{"formula": "(110) Ti3MoGa2 surface", "sg": "P4/mmm", "case": "11.3 Å slab", "xc": "r2SCAN+SOC", "electron work function [eV]": 4.51}
{"formula": "ScHfIr2", "sg": "I4/mmm", "case": "(100) surface, 6.6 Å film", "xc": "r2SCAN", "electron work function [eV]": 4.31}